Calculations on cadmium gallium hafnium oxide (CdGa2HfO6) [P-6m2] with r2SCAN yield a density of electronic states g(E) within roughly 0.2 eV on either side of the Fermi level of 0.098 states/eV per atom.
With B3LYP, we obtain for ordered Rb0.5K0.5P3 [P4/nbm] (remark: doubtful: it includes the strain energy of another functional's geometry) an energy relative to the I422 ordering of -1.333 meV per atom.